We ran r2SCAN meta-GGA on the K$_2$ZnSi$_2$O$_6$ (110) surface in C222$_1$, #20 and found that its ionization potential is 5.3 eV.

We ran r2SCAN+rVV10 on the CuIn$_2$Se$_4$ (100) surface in I-4, #82 and found that its ionization potential is 4.9 eV.